Computed values

TaPtS4 (P2/m), at 1 GPa
functional: PBE+D3(BJ)
volume per atom: 18.6 Å3/atom